{"compound": "tetragonal magnesium acetylide (MgC2)", "space_group": "P4_2/mnm", "system": "bismuth on the magnesium site (Bi_Mg), 1 in 16", "method": "r2SCAN-L", "remark": "doubtful: it includes the strain energy of another functional's geometry", "energy of substitution [eV]": 5.05}
{"compound": "BaO6Cl2", "space_group": "Fdd2", "system": "S substituting for O (site 2 of 3), 1 in 24", "method": "DFT-PBEsol", "remark": "doubtful: the cell isn't fully relaxed", "energy of substitution [eV]": 2.46}